Relaxed structures from a DFT study of the etch step COF2(g) → COF (on 1 Al and 1 O) + F (on 1 Al), with the surface's O-Al parted (COF2 breaking its C-F bond) on bare amorphous Al2O3

They can include metastable forms, forms that only their symmetry keeps from distorting, and reference structures, such as a clean host or a free molecule. Many lattices were held, and may come from another functional. Learned potentials proposed many of the starting structures, and made any amorphous part.

A slab (36 Al, 1 C, 2 F, 6 H and 58 O atoms), relaxed in r2SCAN+rVV10 with the first 52 atoms held:
103
Lattice="10.3634 0 0 -0.0736 10.699 0 0 0 25" pbc="T T F"
H 0.559 4.656 6
H 9.607 0.713 6.199
H 5.632 10.403 6.731
O 0.467 5.129 6.829
O 9.748 10.666 6.761
H 9.216 6.821 7.071
O 5.081 10.394 7.52
H 5.85 3.325 7.611
H 1.074 0.032 7.696
O 8.667 6.339 7.703
O 9.895 2.857 7.856
O 7.309 9.059 7.923
O 7.394 1.112 8.008
O 5.21 2.731 8.013
O 2.407 3.369 8.13
Al 9.449 4.684 8.081
Al 1.776 5.05 8.104
O 2.843 6.349 8.106
Al 8.641 10.293 8.097
O 1.708 0.529 8.281
Al 1.059 2.227 8.485
Al 5.694 1.061 8.626
O 7.882 4.029 8.639
O 9.609 8.793 8.656
Al 8.473 2.212 8.85
Al 5.698 9.097 8.78
Al 8.071 7.672 8.858
O 3.776 9.044 9.201
Al 3.864 3.176 9.336
O 0.419 4.942 9.326
O 9.387 0.712 9.424
Al 3.141 7.388 9.432
O 4.031 1.361 9.509
O 6.329 7.542 9.528
Al 2.936 10.63 9.5
O 5.972 10.427 9.972
Al 6.879 4.149 10.114
O 0.801 2.328 10.245
O 5.134 4.168 10.174
Al 10.305 8.272 10.16
O 1.593 7.613 10.329
O 9.011 7.104 10.36
O 7.605 2.534 10.503
O 2.728 4.054 10.619
Al 0.226 0.58 10.739
O 4.096 6.629 10.674
Al 0.954 4.024 10.781
O 1.936 10.629 10.955
O 7.274 5.504 11.122
Al 5.875 6.843 11.183
O 9.971 9.604 11.252
Al 4.009 4.947 11.604
Al 5.893 10.107 11.676
Al 8.937 6.041 11.779
Al 8.103 1.832 11.995
O 10.149 4.638 12.001
Al 1.835 7.18 12.056
O 9.782 1.362 12.181
O 6.292 8.39 12.15
O 7.245 0.378 12.477
O 0.113 7.348 12.511
O 4.403 10.532 12.54
O 2.454 5.626 12.62
O 5.21 5.938 12.638
O 4.568 3.468 12.682
Al 2.528 10.347 12.708
Al 10.087 9.025 12.921
O 2.55 8.504 12.956
O 2.342 1.474 13.228
O 7.594 2.814 13.407
Al 0.589 1.367 13.537
O 8.515 5.86 13.505
O 0.767 10.3 13.567
Al 3.498 2.616 13.821
Al 5.921 3.246 13.818
Al 6.912 8.337 13.827
O 8.54 9.065 13.765
Al 9.907 4.684 13.883
Al 7.8 10.635 14.133
O 0.029 2.91 14.166
Al 4.866 0.042 14.316
Al 2.408 5.374 14.384
Al 5.114 6.04 14.354
O 5.012 1.801 14.497
O 6.289 9.86 14.599
Al 2.74 8.365 14.778
Al 8.762 2.665 14.85
O 2.984 3.861 14.851
O 6.08 4.629 14.892
O 0.736 5.59 14.853
O 3.547 6.687 14.891
O 6.435 7.067 14.858
O 3.433 9.935 14.935
O 8.719 0.995 15.136
Al 7.641 5.674 15.117
O 8.75 4.291 15.382
O 1.313 8.117 15.681
O 8.807 7.108 15.824
Al 0.252 6.859 15.976
F 7.651 5.797 17.172
C 8.725 6.853 17.175
O 9.886 6.462 17.609
F 8.133 7.822 17.873

A slab (36 Al, 1 C, 2 F, 6 H and 58 O atoms), relaxed in r2SCAN+rVV10 with the first 52 atoms held:
103
Lattice="10.3634 0 0 -0.0736 10.699 0 0 0 25" pbc="T T F"
H 0.559 4.656 6
H 9.607 0.713 6.199
H 5.632 10.403 6.731
O 0.467 5.129 6.829
O 9.748 10.666 6.761
H 9.216 6.821 7.071
O 5.081 10.394 7.52
H 5.85 3.325 7.611
H 1.074 0.032 7.696
O 8.667 6.339 7.703
O 9.895 2.857 7.856
O 7.309 9.059 7.923
O 7.394 1.112 8.008
O 5.21 2.731 8.013
O 2.407 3.369 8.13
Al 9.449 4.684 8.081
Al 1.776 5.05 8.104
O 2.843 6.349 8.106
Al 8.641 10.293 8.097
O 1.708 0.529 8.281
Al 1.059 2.227 8.485
Al 5.694 1.061 8.626
O 7.882 4.029 8.639
O 9.609 8.793 8.656
Al 8.473 2.212 8.85
Al 5.698 9.097 8.78
Al 8.071 7.672 8.858
O 3.776 9.044 9.201
Al 3.864 3.176 9.336
O 0.419 4.942 9.326
O 9.387 0.712 9.424
Al 3.141 7.388 9.432
O 4.031 1.361 9.509
O 6.329 7.542 9.528
Al 2.936 10.63 9.5
O 5.972 10.427 9.972
Al 6.879 4.149 10.114
O 0.801 2.328 10.245
O 5.134 4.168 10.174
Al 10.305 8.272 10.16
O 1.593 7.613 10.329
O 9.011 7.104 10.36
O 7.605 2.534 10.503
O 2.728 4.054 10.619
Al 0.226 0.58 10.739
O 4.096 6.629 10.674
Al 0.954 4.024 10.781
O 1.936 10.629 10.955
O 7.274 5.504 11.122
Al 5.875 6.843 11.183
O 9.971 9.604 11.252
Al 4.009 4.947 11.604
Al 5.913 10.091 11.669
Al 8.929 6.06 11.816
Al 8.116 1.819 11.983
O 10.136 4.651 12.017
Al 1.847 7.179 12.049
O 6.314 8.377 12.145
O 9.793 1.359 12.18
O 7.269 0.36 12.464
O 0.127 7.35 12.518
O 4.425 10.53 12.516
O 2.448 5.623 12.621
O 5.209 5.932 12.624
O 4.547 3.455 12.663
Al 2.548 10.352 12.705
O 2.581 8.503 12.932
Al 10.109 9.029 12.912
O 2.35 1.469 13.217
O 7.6 2.796 13.393
Al 0.602 1.363 13.536
O 8.523 5.912 13.595
O 0.786 10.296 13.56
Al 3.491 2.616 13.823
Al 5.916 3.211 13.767
Al 6.948 8.3 13.818
O 8.567 9.04 13.755
Al 9.893 4.698 13.911
Al 7.828 10.607 14.115
O 0.051 2.916 14.153
Al 4.904 0.041 14.284
Al 5.123 6.036 14.336
Al 2.4 5.375 14.384
O 5.016 1.794 14.475
O 6.315 9.84 14.58
Al 2.815 8.371 14.739
Al 8.785 2.637 14.824
O 2.937 3.849 14.846
O 6.013 4.575 14.844
O 6.459 7.039 14.84
O 0.722 5.639 14.872
O 3.56 6.68 14.873
O 3.465 9.953 14.897
O 8.773 0.965 15.099
Al 7.524 5.541 15.227
O 8.76 4.251 15.371
O 1.409 8.192 15.672
Al 0.322 6.971 15.929
O 8.976 7.676 16.168
F 7.433 5.777 16.915
C 9.101 7.296 17.383
O 10.123 6.619 17.683
F 8.314 7.749 18.293

A slab (36 Al, 1 C, 2 F, 6 H and 58 O atoms), relaxed in r2SCAN+rVV10 with the first 52 atoms held:
103
Lattice="10.3634 0 0 -0.0736 10.699 0 0 0 25" pbc="T T F"
H 0.559 4.656 6
H 9.607 0.713 6.199
H 5.632 10.403 6.731
O 0.467 5.129 6.829
O 9.748 10.666 6.761
H 9.216 6.821 7.071
O 5.081 10.394 7.52
H 5.85 3.325 7.611
H 1.074 0.032 7.696
O 8.667 6.339 7.703
O 9.895 2.857 7.856
O 7.309 9.059 7.923
O 7.394 1.112 8.008
O 5.21 2.731 8.013
O 2.407 3.369 8.13
Al 9.449 4.684 8.081
Al 1.776 5.05 8.104
O 2.843 6.349 8.106
Al 8.641 10.293 8.097
O 1.708 0.529 8.281
Al 1.059 2.227 8.485
Al 5.694 1.061 8.626
O 7.882 4.029 8.639
O 9.609 8.793 8.656
Al 8.473 2.212 8.85
Al 5.698 9.097 8.78
Al 8.071 7.672 8.858
O 3.776 9.044 9.201
Al 3.864 3.176 9.336
O 0.419 4.942 9.326
O 9.387 0.712 9.424
Al 3.141 7.388 9.432
O 4.031 1.361 9.509
O 6.329 7.542 9.528
Al 2.936 10.63 9.5
O 5.972 10.427 9.972
Al 6.879 4.149 10.114
O 0.801 2.328 10.245
O 5.134 4.168 10.174
Al 10.305 8.272 10.16
O 1.593 7.613 10.329
O 9.011 7.104 10.36
O 7.605 2.534 10.503
O 2.728 4.054 10.619
Al 0.226 0.58 10.739
O 4.096 6.629 10.674
Al 0.954 4.024 10.781
O 1.936 10.629 10.955
O 7.274 5.504 11.122
Al 5.875 6.843 11.183
O 9.971 9.604 11.252
Al 4.009 4.947 11.604
Al 5.889 10.108 11.678
Al 8.945 6.035 11.778
Al 8.094 1.829 11.995
O 10.147 4.616 11.998
Al 1.827 7.177 12.052
O 6.292 8.393 12.147
O 9.777 1.368 12.177
O 7.248 0.369 12.477
O 0.102 7.345 12.498
O 4.396 10.535 12.544
O 2.46 5.627 12.611
O 5.211 5.948 12.646
O 4.56 3.49 12.715
Al 2.525 10.35 12.7
O 2.538 8.508 12.943
Al 10.087 9.023 12.926
O 2.345 1.487 13.226
O 7.574 2.803 13.407
Al 0.595 1.373 13.518
O 8.522 5.824 13.497
O 0.765 10.311 13.557
Al 3.49 2.631 13.842
Al 6.908 8.344 13.825
O 8.541 9.063 13.78
Al 5.918 3.276 13.855
Al 9.888 4.645 13.881
Al 7.785 10.63 14.141
O 0 2.879 14.189
Al 4.845 0.043 14.322
Al 2.396 5.381 14.372
Al 5.135 6.06 14.367
O 4.996 1.808 14.518
O 6.269 9.861 14.594
O 0.716 5.578 14.796
Al 2.687 8.363 14.765
Al 8.721 2.635 14.854
O 2.942 3.861 14.884
O 6.086 4.655 14.934
O 3.536 6.694 14.899
O 6.455 7.085 14.867
O 3.413 9.924 14.943
Al 7.741 5.749 15.149
O 8.659 0.979 15.188
O 8.702 4.235 15.425
O 1.197 8.119 15.575
Al 0.089 6.873 15.859
O 8.79 6.789 16.112
F 0.731 3.891 17.222
O 0.756 6.081 17.562
C 0.879 4.951 17.932
F 1.195 4.645 19.151

A slab (36 Al, 1 C, 2 F, 6 H and 58 O atoms), relaxed in r2SCAN+rVV10 with the first 52 atoms held:
103
Lattice="10.3634 0 0 -0.0736 10.699 0 0 0 25" pbc="T T F"
H 0.559 4.656 6
H 9.607 0.713 6.199
H 5.632 10.403 6.731
O 0.467 5.129 6.829
O 9.748 10.666 6.761
H 9.216 6.821 7.071
O 5.081 10.394 7.52
H 5.85 3.325 7.611
H 1.074 0.032 7.696
O 8.667 6.339 7.703
O 9.895 2.857 7.856
O 7.309 9.059 7.923
O 7.394 1.112 8.008
O 5.21 2.731 8.013
O 2.407 3.369 8.13
Al 9.449 4.684 8.081
Al 1.776 5.05 8.104
O 2.843 6.349 8.106
Al 8.641 10.293 8.097
O 1.708 0.529 8.281
Al 1.059 2.227 8.485
Al 5.694 1.061 8.626
O 7.882 4.029 8.639
O 9.609 8.793 8.656
Al 8.473 2.212 8.85
Al 5.698 9.097 8.78
Al 8.071 7.672 8.858
O 3.776 9.044 9.201
Al 3.864 3.176 9.336
O 0.419 4.942 9.326
O 9.387 0.712 9.424
Al 3.141 7.388 9.432
O 4.031 1.361 9.509
O 6.329 7.542 9.528
Al 2.936 10.63 9.5
O 5.972 10.427 9.972
Al 6.879 4.149 10.114
O 0.801 2.328 10.245
O 5.134 4.168 10.174
Al 10.305 8.272 10.16
O 1.593 7.613 10.329
O 9.011 7.104 10.36
O 7.605 2.534 10.503
O 2.728 4.054 10.619
Al 0.226 0.58 10.739
O 4.096 6.629 10.674
Al 0.954 4.024 10.781
O 1.936 10.629 10.955
O 7.274 5.504 11.122
Al 5.875 6.843 11.183
O 9.971 9.604 11.252
Al 4.009 4.947 11.604
Al 5.873 10.115 11.678
Al 8.933 6.027 11.761
Al 8.11 1.851 12.012
O 10.118 4.619 11.976
Al 1.882 7.184 12.055
O 9.788 1.364 12.17
O 6.265 8.4 12.158
O 7.283 0.349 12.401
O 0.157 7.335 12.52
O 2.468 5.616 12.622
O 5.211 5.941 12.639
O 4.4 10.551 12.587
O 4.564 3.469 12.741
Al 2.51 10.366 12.687
Al 10.109 9 12.894
O 2.606 8.513 12.953
O 2.298 1.44 13.31
O 7.585 2.697 13.518
O 8.525 5.875 13.484
O 0.796 10.244 13.539
Al 0.487 1.296 13.622
O 8.561 8.997 13.737
Al 6.9 8.355 13.831
Al 3.467 2.604 13.857
Al 5.924 3.237 13.9
Al 9.864 4.638 13.854
Al 7.887 10.618 14.008
O 0.071 2.941 14.162
Al 4.878 0.033 14.368
Al 2.379 5.354 14.39
Al 5.117 6.05 14.359
O 4.977 1.798 14.569
O 6.372 9.935 14.591
O 9.096 0.882 14.836
O 0.692 5.598 14.779
Al 2.732 8.348 14.777
O 2.922 3.837 14.9
O 6.084 4.66 14.93
O 3.522 6.666 14.906
O 6.425 7.096 14.862
Al 8.89 2.608 14.991
Al 7.711 5.748 15.126
O 3.542 9.836 15.074
O 8.687 4.259 15.36
Al -0.019 7.001 15.566
O 1.201 8.154 15.558
O 8.764 6.824 16.079
F 1.233 1.349 16.38
O 9.703 2.363 16.943
C 0.412 1.92 17.208
F 0.927 1.935 18.396
